First-principles data

* TiTa$_{2}$Mo (space group F$\bar{4}$3m): PET-OMat-S (machine-learned potential) longitudinal sound speed in the polycrystalline material 4.010 km/s, v$_{t}$ (polycrystal) 1.216 km/s, Debye temperature (elastic) 159.9 K
* Ta$_{6}$AgPd$_{3}$ (space group Amm2): PET-OMAD-S (machine-learned potential) polycrystalline shear modulus in the Voigt-Reuss-Hill approximation 54.97 GPa, polycrystalline Young's modulus (Hill) 150.5 GPa, Poisson's ratio from the Hill-averaged bulk and shear moduli 0.369, longitudinal sound speed in the polycrystalline material 4.184 km/s, v$_{t}$ (polycrystal) 1.905 km/s, Debye temperature (elastic) 250.7 K